Calculated properties

Ag4Te4Ti in I-42m by r2SCAN+rVV10 -> volume 29 Å³/atom
CsMgInBr2Cl4 in C2 by DFT (PBEsol) -> static permittivity 6
CsScSe2 in R-3m by PET-OMAD-S (machine-learned potential) -> bulk modulus 42 GPa
S2SeTeZn4 in Amm2 by DFT (PBEsol) -> volume 22 Å³/atom
Hf3N4Ta in P4/mmm by SCAN -> density of states within about 0.2 eV of the Fermi level 0.282 states/eV per atom
MgO5Sn2Zn2 in R3m by DFT (PBEsol) (remark: without LO-TO splitting) -> top optical phonon 543 cm-1
AuSbSr in Amm2 by r2SCAN+SOC -> density of states within about 0.4 eV of the Fermi level 0.217 states/eV per atom
AlPtSr2 in Amm2 by PET-MAD-S 1.6 (machine-learned potential) -> lowest optical phonon at the zone centre (negative if imaginary) 56.32 cm⁻¹
KAuCdS2 in P2/c by MACE-MPA-0 (machine-learned potential) (remark: doubtful: it relaxed to a cell whose proportions differ from the given one's by over 8%; without LO-TO splitting) -> top optical phonon 322 cm-1
GeHg2Te4 in I-42m by hybrid DFT (HSE06) -> volume 35 Å³/atom
S3Se3V2Zr in P3m1 by rVV10 -> energy of formation -1.0 eV/atom
hcp Fe, +1.5% biaxial strain in the (11-20) plane by DFT (PBEsol) -> density of states within about 0.2 eV of the Fermi level 1.246 states/eV per atom, mean Fermi velocity 3.655 10⁵ m/s, energy relative to the unstrained cell 9.011 meV/atom, mean in-plane stress, positive in tension 9.768 GPa
weberite-type La3O7Ta, -3% uniaxial strain along [010], other dimensions held by r2SCAN+SOC -> energy relative to the unstrained cell 7.840 meV/atom, uniaxial stress, positive in tension -5.746 GPa
In4AsPBi2 in I-4 by N12 (remark: without LO-TO splitting) -> top optical phonon 293 cm-1
C4Si3Ti in P3m1 by HISS -> theoretical smallest direct gap 2.507 eV
AgLaYAl in F-43m by DFT (r2SCAN) -> density of states within about 0.2 eV of the Fermi level 0.839 states/eV per atom, mean Fermi velocity 2.335 10⁵ m/s, Drude plasma energy (mean over directions) 2.049 eV, resistivity times mean free path, ρλ (mean over directions) 24.72 10⁻¹⁶ Ω m²
C2HfN2V3 in P3m1, on the lattice of HfTa3C2N2 by r2SCAN-L -> density of states within about 0.2 eV of the Fermi level 0.560 states/eV per atom, spin polarisation near the Fermi level 39.81 %, largest spin moment on one atom 1.071 μB
Al3Hf2Pt in Cmmm by hybrid DFT (HSE06) -> energy of formation -0.7 eV/atom
AgAlScSn in Pmmm by DFT (PBEsol) -> density of states within about 0.2 eV of the Fermi level 0.332 states/eV per atom, mean Fermi velocity 7.394 10⁵ m/s, shear modulus (Hill average) 46.25 GPa, Young's modulus (Hill average) 118.2 GPa, Drude plasma energy (mean over directions) 5.332 eV, resistivity times mean free path, ρλ (mean over directions) 14.11 10⁻¹⁶ Ω m²
AlGa2Y4 in R-3m by DFT (r2SCAN) (remark: doubtful) -> resistivity from phonons at 300 K (in the basal plane) 226.6 μΩ cm, resistivity from phonons at 300 K (along c) 203.3 μΩ cm, electron-phonon coupling constant λ 1.177, electrons' mean free path at 300 K 1.418 nm
Br2ClLa in Cmcm by DFT (LDA) -> hole mass (harmonic mean over directions) 0.704 m_e, highest zone-centre vibration of the computed cell 223.4 cm⁻¹
MgZnPb2Br8 in C2/m by SevenNet-l3i5+D3(BJ) (machine-learned potential) -> volume 30 Å³/atom
O6PdSr2Zr in Fm-3m by r2SCAN+D3(BJ) -> theoretical band gap 1.8 eV
CrRh4 in I4/mmm by DFT (r2SCAN) -> lattice constant a 2.663 Å, lattice constant c 18.72 Å, density 11.59 g/cm³, mean distance to the nearest neighbour 2.596 Å
KNSeSr2 in P4/mmm by PET-OMAD-S (machine-learned potential) (remark: without LO-TO splitting) -> top optical phonon 353 cm-1
Mg2Pb4S5Se in Pmm2 by DFT (r2SCAN) -> hole mass (harmonic mean over directions) 0.370 m_e
BrCl3Sr4Te2 in Cm by PET-OMat-S+D3(BJ) (machine-learned potential) -> volume 32 Å³/atom
AgHf2LiPd2 in Amm2 by DFT (r2SCAN) -> energy of formation -0.4 eV/atom
AlAs2BGaInSb2 in Pm by PET-MAD-S 1.6 (machine-learned potential) -> volume 24 Å³/atom
Cu3SiY2 in R-3m by DFT (r2SCAN) -> phonon-limited resistivity at 300 K 40 μΩ cm
BeSSeTeZn2 in Cm by DFT (PBEsol) -> volume 21 Å³/atom
zinc-blende GaSb by AFQMC -> cohesive energy 3.122 eV/atom; vs expt.: cohesive energy 2.99 eV per atom (zincblende)